{"formula": "Cs2AuMnBr6", "sg": "I4/mmm", "case": "(100) surface, 3.9 Å film", "xc": "r2SCAN", "ionization potential [eV]": 6.22}
{"formula": "MnAgAl2", "sg": "P4/mmm, no. 123", "case": "neutral Vac_Mn defect, 32-atom supercell, elemental reference states", "xc": "SevenNet-0 (machine-learned potential)", "formation energy [eV]": 0.90}